Calculated properties

pseudobrookite-type MgTi$_{2}$O$_{5}$ by PET-MAD, Reuss's bound at 300 K, on a structure that the potential relaxed and DFT didn't => bulk modulus B$_{0}$ 156 GPa; vs measured: bulk modulus = 165 GPa (karrooite, pseudobrookite type, ordered cations, isothermal, K' fixed at 4, high-pressure X-ray diffraction)